Simulation summary

Within ωB97X-D3(BJ), the gas-phase TS for protolytic formation of Al(OH)₃ from Al(C₂H₅)(OH)₂ and H₂O with release of C₂H₆ (singlet path) is found to have a distance between the H and C atoms of the bond being made of 1.51 Å and a Mayer's bond order for the nascent hydrogen-carbon bond of 0.32.
A Ga atom (bonded to 4 O; 3.14 Å from the defect) at an O vacancy holding one H (charge -1; as H on metal; the missing O was bonded to 1 Ga and 2 Zn; nearest metals Zn at 1.4 Å, Ga at 1.6 Å, Zn at 2.3 Å, Zn at 3.2 Å and Zn at 3.3 Å) in a-GaZnO (Ga:Zn = 1:2) was studied in r²SCAN (remark: not checked against measurements; a learned potential made the glass; metals trap two of the electrons, and in HSE06 such forms are almost never as stable as charge +1; without the cell's charged background, about 0.2 eV higher per unit of positive charge; with the core hole its sign may differ), where its Ga 1s BE shift (initial state only) vs. mean Ga BE of the defect-free film equals 0.10 eV and its Ga 1s binding energy shift in the initial-state approximation, relative to the same atom without the defect equals 0.40 eV.
Within GGA-PBEsol, polar Pca2₁ Hf₀.₅Zr₀.₅O₂ containing Ba on 3.12% of cation sites together with compensating O-site vacancies on 1.56% of O sites (clamped to the polar phase's (001) plane at -2% biaxial strain, in its own lowest orientation, one quasi-random Zr16Hf15BaO63 cell) (remark: not checked against measurements) is found to have a shortest axis of the pseudocubic unit cell of 4.936 Å, an intermediate pseudocubic lattice parameter of 5.157 Å and a largest pseudocubic lattice parameter of 5.281 Å.
Se_Si in Si (neutral, 1e20 defects/cm³, 300 K, relaxation-time approximation) was studied in r2SCAN + T-matrix and Boltzmann transport (remark: this method missed its lab check; rough, as its electronic state depends on the k-points; sensitive to a small gap between the defect's levels), where its phonon frequency at 50% cumulative lattice thermal conductivity equals 1.4 THz and its phonon mean free path at 50% cumulative thermal conductivity equals 1600 nm.
a bilayer of SnSSe (Se-Sn-S from the bottom) on ZrSe2 in AbC AcB stacking (sites lettered from the bottom, anions in capitals, strained to a common lattice) was studied in rev-vdW-DF2 (remark: not checked against measurements), where its VBM energy with the top-side vacuum level set to zero equals -6.006 eV and its conduction band edge with respect to the vacuum level above the slab equals -5.661 eV.
N_O in ordered Hf₀.₅Zr₀.₅O₂ (space group Pc) (on the O site with 2 Hf + 2 Zr neighbours at a mean 2.19 Å, net spin 1 μB at charge +6 and 0 μB at charge +5) was studied in HISS (remark: it has rearranged away from the named sites; one charge is never the lowest (negative U); an unsure charge correction; a lower structure may be missing; such values missed their lab check), where its lattice relaxation energy in charge state +6, starting from the relaxed structure of charge state +5 equals 1.38 eV, its Huang–Rhys factor in charge state +6, starting from the geometry of charge state +5 equals 45, its ħω_eff, charge state q = +6, along the +6/+5 configuration coordinate equals 26 meV and its ħω_eff, charge state q = +5, along the +6/+5 configuration coordinate equals 28 meV.
An In atom (with a share of the trapped electrons; neighbours O at 2.08, 2.10, 2.12 and 2.19 Å; nearest metal In at 3.00 Å; 1.97 Å from the defect) at an O vacancy (charge 0; the missing O was bonded to 3 In and 1 Ga; nearest metals In at 1.6 Å, In at 2.0 Å, Ga at 2.4 Å, In at 2.4 Å and In at 3.7 Å) in amorphous In-Ga oxide (In:Ga = 1:1) was studied in r²SCAN (remark: not checked against measurements; a learned potential made the glass; with the core hole its sign may differ), where its In 1s BE shift (initial state only) vs. mean In BE of the defect-free film equals 0.39 eV and its In 1s binding energy shift in the initial-state approximation, relative to the same atom without the defect equals 0.30 eV.
Within optB88-vdW//rev-vdW-DF2, the reaction Ni(EtCp)2* → Ni(cyclo[C(CHCH3)CHCHCHCH])(EtCp)* + H* on Ni/Si-terminated NiSi(111) precovered with 2.6 Si per nm² (1.54 nm² cell) (remark: the same calculation in rev-vdW-DF2 missed its lab check on clean surfaces' barriers; the clean surface was searched harder than the layer) is found to have a transition-state energy relative to that on the clean surface, both referenced to the gas phase of 0.40 eV.
An O atom (bonded to 4 In; 3.48 Å from the defect) at an O vacancy holding one H (charge +1; as H on metal; the missing O was bonded to 2 In and 2 Zn; nearest metals Zn at 1.8 Å, Zn at 2.0 Å, In at 2.1 Å, In at 3.0 Å and In at 3.7 Å) in amorphous In-Zn oxide (In:Zn = 2:1) was studied in LAK on r2SCAN geometries (remark: such values missed their lab check; a learned potential made the glass; includes a lasting rearrangement of the glass), where its ¹⁷O quadrupolar coupling constant C_Q equals 1.52 MHz.
Within HSE, Tc_Mg in MgO (net spin 2 μB at charge +1 and 1 μB at charge 0) (remark: such values missed their lab check) is found to have a full width at half maximum of the emission band at 0 K for electron capture at charge +1 of 0.72 eV.
Randomly placed Ar atoms on Ta sites in Ta (space group Im-3m) (3.0 per 100 lattice sites, atoms at rest, averaged over directions) was studied in PBEsol + Kubo-Greenwood (remark: many defects may have changed form on relaxing), where its ρ0 equals 22.5 μΩ cm and its residual resistivity per unit defect concentration equals 7.5 μΩ cm per % of sites.
Within r2SCAN+rVV10, the band of the skeletal bend at N bonded to two C and two Mo (mixed with the skeletal bend at Mo bonded to 10 Mo and N; one mode per cell) at the reacting site after the step SiH3(NiPr2) → SiH3* + NiPr2* on adsorbate-free Mo(110) (1.1 nm² cell) (remark: not checked against measurements; the product may have lower forms) is found to have a surface-normal component of the infrared intensity per cell of 0.0 km/mol.
The reaction O-Zr(NEtMe)3* + OH → O-Zr(NEtMe)2(NMeCHMe)* + H2O (hydrogen abstraction by a radical; following O-H* + Zr(NEtMe)4 → O-Zr(NEtMe)3* + HNEtMe; the grafted Zr is bonded to one O and one OH of the surface) on α-cristobalite SiO2(101) with 4.9 single silanols per nm² (1.63 nm² cell) was studied in r2SCAN+rVV10, where its highest occupied level of the slab relative to the vacuum level before the reaction equals -4.76 eV, its vacuum-referenced LUMO level of the slab prior to the reaction equals -1.18 eV, its position of the slab's highest filled level on the vacuum scale following the reaction and release of any volatile product equals -2.64 eV and its post-reaction slab LUMO (vs. vacuum, any volatile product removed) equals -1.22 eV.
Within CCSD(T)//ωB97X-D3(BJ), the gas-phase ion-pair formation e⁻ + Ta(NtBu)(OH) → Ta(NtBu)⁺ + OH⁻ + e⁻ (remark: not checked against measurements; a ground state's spin is unsure) is found to have a 0 K thermochemical limit for the reaction of 10.31 eV.
Within LAK on r2SCAN+rVV10 geometries, HfS2 (P-3m1) with N on 2.08% of the S sites (6.2×10²⁰ cm⁻³) (bulk layered crystal, periodic array of neutral dopants, at the undoped r2SCAN+rVV10 lattice, no spin-orbit coupling) (remark: the same calculation in HSE06 missed its lab check) is found to have a computed band gap change of the undoped host at the same hole concentration in a jellium background of 0.021 eV, a conductivity effective mass of the undoped host with an equal hole concentration in jellium of 0.857 m0 and an unscreened Drude plasma frequency of the pure host with equivalent jellium-compensated hole doping of 0.999 eV.
Within GGA-PBEsol, the band of the bend of NH bonded to two Si (2 modes per cell) at the reacting site before the step N-H* + Hf(NMe2)4 → N-Hf(NMe2)3* + HNMe2 on β-Si3N4(10-10) with 4.5 NH2 and 4.5 NH per nm² (1.3 nm² cell) (remark: such values missed their lab check in r2SCAN+rVV10) is found to have a harmonic vibrational frequency (intensity-weighted average) of 1134 cm-1.
the breaking of the Sn-O bond in a cluster model of SnO, Sn(OH)-OSnOH, by HF with H₃O⁺ participation in the aqueous phase (3 further explicit waters, etchant at 1 mol/L, its parts already together, a path on which the metal first binds the new group) was studied in ωB97M-V/C-PCM//B3LYP-D4 (remark: this method missed its lab check; includes the metal's uptake of water; the metal may hold too few waters; forms with a further bridge, which can be much lower, were left out), where its Gibbs free energy of the reactant complex relative to the separated reactants at 25 °C equals -142.1 kJ/mol, its G_rel of the 1st TS (forming Sn–F bond, 25 °C, zero at separated reactants) equals -125.9 kJ/mol, its Gibbs free energy of the intermediate (bond intact, new non-water ligand on the metal) relative to the separated reactants at 25 °C equals -176.3 kJ/mol and its ΔGPC relative to isolated reactants (T = 25 °C) equals -155.6 kJ/mol.
Within r2SCAN+rVV10, Mo on Al's site near the interface of amorphous Al2O3 on monolayer MoS2 (2.0 Å into the amorphous Al2O3 from interface 1, at a site bonded to 4 O) (remark: one site in one model; the glass itself may hold the carrier; includes a wider rearrangement of the stack; the defect moves or rebonds away from this site; not converged with the cell's size; an unsure charge correction; the same calculation in HSE06 missed its lab check) is found to have a thermodynamic charge transition level ε(+3/+2) relative to the valence band maximum of monolayer MoS₂ of 0.22 eV.
Within HSE, Pd_Sn in O₄SnZn₂ (space group P4₁22) (remark: a charge may not be stable; the carriers may be the host's own) is found to have a max. stable charge state q of 2 e.
SiH₄ adsorbed on the Si-terminated NbSi₂(101̄2) surface precovered with 13.7 Si atoms/nm² (1.53 nm² cell) was studied in optB88-vdW//rev-vdW-DF2 (remark: the same calculation in rev-vdW-DF2 missed its lab check on clean surfaces; the layer has a lower arrangement that the search missed), where its adsorption energy (negative values indicate binding) equals -0.35 eV.
Within DD-PBE0 on r2SCAN geometries, a single interstitial Ir atom in a-SnO₂ (charge -1, mean over cells) (remark: not checked against measurements; a learned potential made the glass; charge or spin leaves the guest in some cells; an electronic state is unsure; a saddle is unconfirmed; a lower path may be missing) is found to have an Em for migration 10 Å away from the lowest-energy site of 3.91 eV.
The ligand transfer F* + In(CH3)3 → CH3* + InF(CH3)2, which hands CH3 to a top Zr atom (originally bonded to 5 F and 3 O) on F-terminated m-ZrO₂(1̄11) (18.0 F nm⁻²) (1.33 nm² cell) was studied in r2SCAN+rVV10 (remark: the starting site has a lower form; the surface is metastable, as it has a lower form), where its carbon-zirconium distance in the transition-state geometry, for the bond that forms equals 2.63 Å, its indium-fluorine distance in the transition-state geometry, for the bond that forms equals 2.21 Å, its indium-carbon distance in the transition-state geometry, for the bond that breaks equals 2.41 Å, its fluorine-zirconium distance in the transition-state geometry, for the bond that breaks equals 2.00 Å and its lower bound on the magnitude of the transition-state imaginary frequency equals 40 cm-1.
Within LAK on r2SCAN geometries, a Ga atom (bonded to 6 O; 3.96 Å from the defect) at an O vacancy with one H 3.0 Å away (charge -1; as H on metal; the missing O was bonded to 3 Ga; the metals nearest to the vacant site are Ga at 1.0 Å, Ga at 1.8 Å, Ga at 2.5 Å, Ga at 3.0 Å and Ga at 3.2 Å) in amorphous Ga₂O₃ (a-Ga₂O₃) (remark: such values missed their lab check; a learned potential made the glass; metals trap two of the electrons; includes a lasting rearrangement of the glass) is found to have a ⁷¹Ga NMR quadrupolar coupling parameter C_Q of 15.9 MHz.
Within r²SCAN, Nᵢ in Os (space group P6₃/mmc) (most stable site, N next to 4 Os, N taken from N2 gas) (remark: this method missed its lab check on heats of solution) is found to have a dissolution energy neglecting zero-point vibrations of 3.27 eV and a solution energy E_sol including zero-point energy of 3.34 eV.
Cl bound to the Hf vacancy in CHf (space group Fm3̄m) (Cl next to 5 Hf and 5 C, host C displaced off the lattice sites) was studied in r²SCAN, where its lowest of the three local vibrational mode energies of Cl (host atoms fixed) equals 25 meV, its Cl vibrational energy ħω (middle of three modes, frozen host lattice) equals 43 meV and its highest of the three localised-mode energies of chlorine (frozen host) equals 45 meV.
Within r2SCAN+rVV10, the reaction O-H* + P(NMe2)3 → O-P(NMe2)2* + HNMe2 (first ligand exchange) on hydroxylated Al₂O₃(0001) of the α phase, with 15.3 bridging OH groups per nm² (1.37 nm² cell) is found to have a Δμ⊥ per cell after the step vs. the surface before it (positive outward, any gas product removed) of 0.01 e Å.
the second transition state in the aqueous oxidation of the Si-Si bond of SiH2(OH)-SiH3 (a cluster model of silicon) by H2SO5 (3 further explicit waters, etchant at 1 mol/L, its parts already together, multistep oxidation; at this point: Si-O forms, Si-Si breaks, O-O breaks and 2 H transfers) was studied in B3LYP-D4/C-PCM, where its d(Si–Si) for the bond to the leaving group equals 2.452 Å and its absolute value of the imaginary frequency equals 497 cm-1.
An O atom (bonded to 2 In and 2 Ga; 3.34 Å from the defect) at an O vacancy holding one H (charge +1; as H on metal; the missing O was bonded to 3 Ga; nearest metals Ga at 1.7 Å, Ga at 2.1 Å, Ga at 2.2 Å, Ga at 3.4 Å and Ga at 3.6 Å) in a-InGaO (In:Ga = 1:5) was studied in LAK on r2SCAN geometries (remark: such values missed their lab check; a learned potential made the glass; the structure isn't a minimum in HSE06), where its ¹⁷O quadrupolar coupling constant C_Q equals -2.27 MHz.
The V_O–Hᵢ complex in zircon-type O₄SiZr (charge 0, spin 1/2, about Cs symmetry, nucleus: H with 1 Si at 1.47 Å and 1 Zr at 2.36 Å, part of the defect, 2.81 Å from the atom with the most spin) was studied in PBEsol on HSE06 geometries (remark: this charge is never the stable one), where its ¹H isotropic hyperfine coupling constant equals -2.22 MHz, its ¹H dipolar hyperfine coupling T (A∥ = a_iso + 2T) equals 10.4 MHz and its net spin within the atom's Voronoi cell equals 0.140 electrons.
Within r2SCAN+rVV10, a surface Zn atom (bonded to 3 O, and to N of the adsorbate; 0.3 Å above the adsorbate-free surface's top heavy atom) beside the adsorbed product of the step SiH2(NEt2)2 → SiH2(NEt2)* + NEt2* on unfunctionalized (101̄0) face of ZnO in the wurtzite structure (coverage 0.75 per nm²) (remark: the product may have lower forms) is found to have a minimum Zn–O bond length of 1.96 Å, a largest bonded Zn–O distance of 2.25 Å and a r(Zn_surf–N_ads) of 2.09 Å.
Se_N in ordered In₀.₁₂₅Al₀.₈₇₅N (space group Cm) (an ordered alloy, on the 2a site with 4 Al neighbours at a mean 1.94 Å, with chemical potentials relative to the elements of -1.36 eV for Se and -0.2 eV for N) was studied in r2SCAN with HSE06 band edges (remark: not converged with the cell's size; not checked against measurements), where its formation energy (charge +1, Fermi level at VBM) equals 0.95 eV, its formation energy (charge -1, Fermi level at VBM) equals 10.67 eV and its formation energy (EF = Eg/2) equals 3.22 eV.
Within transition-state theory with Eckart tunneling on r2SCAN-D4//ωB97X-D3(BJ), the protolytic elimination of HF from PtF₆ + HBr to form PtBrF₅ in the gas phase (remark: the same calculation in ωB97M-V missed its lab check on rates; in ωB97M-V at 300 °C it's limited by collisions, so only an upper bound; overstated, as the saddle lies below the reactants; strong spin-orbit coupling is left out) is found to have a log₁₀ of the rate coefficient in cm³ molecule⁻¹ s⁻¹ at 100 °C in the high-pressure limit of -10.3, a log₁₀ of the rate coefficient in cm³ molecule⁻¹ s⁻¹ at 200 °C in the high-pressure limit of -10.5, a log₁₀ of the rate coefficient in cm³ molecule⁻¹ s⁻¹ at 300 °C in the high-pressure limit of -10.5 and a log₁₀ of the rate coefficient in cm³ molecule⁻¹ s⁻¹ at 400 °C in the high-pressure limit of -10.5.